Simulation summary

[r²SCAN] Y4C5 (Pbam): spectral width of the hyperbolic region = 0.00 eV, chroma √(a*² + b*²) = 1, L* value = 62, colour coordinate a* = 0.00, colour coordinate b* = 1, minimum plasma energy over polarizations = 2.60 eV
[r²SCAN] Ca2Ni7 (R-3m): spectral width of the hyperbolic region = 0.00 eV, chroma √(a*² + b*²) = 5, L* value = 81.4, colour coordinate a* = 0.00, colour coordinate b* = 5, minimum plasma energy over polarizations = 2.37 eV